Simulation summary

The reaction H2O(g) → O(surface) + H2(g) on Ag(111) + 27.8 O/nm² (adsorbed on the bare surface) (0.86 nm² supercell) was studied in rev-vdW-DF2//r2SCAN+rVV10 (remark: r2SCAN+rVV10 missed its lab check; a rebuilt layer, which a real surface needn't reach; the slab may be too thin), where its cumulative average reaction energy up to this coverage, starting from zero equals 2.11 eV.

Within RPBE//r2SCAN+rVV10, the reaction HBr(g) → Br(surface) + 1/2 H2(g) on initially bare Rh(100), after adsorbing 0.9 Br per nm² (1.15 nm² cell) (remark: r2SCAN+rVV10 missed its lab check) is found to have a cumulative average reaction energy up to this coverage, starting from zero of -1.40 eV.

The reaction HCl(g) → Cl(surface) + 1/2 H2(g) on Co(0001) + 14.3 Cl/nm² (adsorbed on the bare surface) (0.63 nm² supercell) was studied in RPBE//r2SCAN+rVV10 (remark: r2SCAN+rVV10 missed its lab check; a rebuilt layer, which a real surface needn't reach), where its cumulative average reaction energy up to this coverage, starting from zero equals -0.17 eV.

The reaction H(surface) + 1/2 Cl2(g) → Cl(surface) + 1/2 H2(g) on mixed H/Cl-terminated Ge(100)-(2×1), made from the one-H-per-dimer-atom surface by replacing 6.3 H per nm² with Cl (1.28 nm² supercell) was studied in r2SCAN+rVV10 (remark: this method missed its lab check on metals), where its cumulative average reaction energy up to this coverage, starting from zero equals -1.58 eV.

The reaction HCl(g) → Cl(surface) + 1/2 H2(g) on Cl adsorbed on clean Si(111)-2×2 (adatom and rest-atom structure), 15.6 atoms/nm² (1.53 nm² supercell) was studied in r2SCAN+rVV10 (remark: this method missed its lab check on metals; a rebuilt layer, which a real surface needn't reach), where its cumulative average reaction energy up to this coverage, starting from zero equals -1.09 eV.

The reaction O(g) → O(surface) on oxygen-modified NiSi(010) (initially bare, 28.3 adsorbed O/nm², Pnma indexing with b as the smallest lattice constant) (1.13 nm² supercell) was studied in r2SCAN+rVV10 (remark: not checked against measurements; a rebuilt layer, which a real surface needn't reach; r2SCAN+rVV10's magnetism here may be an artefact; the starting surface has a lower form), where its cumulative average reaction energy up to this coverage, starting from zero equals -6.84 eV.

The reaction O(surface) + Cl2(g) → 2 Cl(surface) + 1/2 O2(g) on pristine rutile GeO2(110) after substitution of 2 Cl for each of 1.9 O/nm² (1.07 nm² supercell) was studied in rev-vdW-DF2//r2SCAN+rVV10 (remark: not checked against measurements; sensitive to the slab's thickness), where its cumulative average reaction energy up to this coverage, starting from zero equals -0.37 eV.

Within r2SCAN+rVV10, the reaction O(surface) + F2(g) → 2 F(surface) + 1/2 O2(g) on rearranged form of fluorinated α-Al2O3(1-102), with terminal F and bridging F, after replacing 0.8 O per nm² by 2 F each (1.22 nm² supercell) (remark: not checked against measurements; a rebuilt layer, which a real surface needn't reach) is found to have a cumulative average reaction energy up to this coverage, starting from zero of -4.99 eV.